Simulation summary

[r2SCAN] crystalline MoNbN2/a-Al2O3, with 2 interfacial O atoms per nm² (remark: a learned potential made the glass): vacuum work function of the separated metal slab = 5.050 eV, ideal work of separation with unrelaxed surfaces = 2.978 J/m2
[r2SCAN] crystalline NiW/a-HfSiO4 (remark: a learned potential made the glass): vacuum work function of the separated metal slab = 4.538 eV, ideal work of separation with unrelaxed surfaces = 1.901 J/m2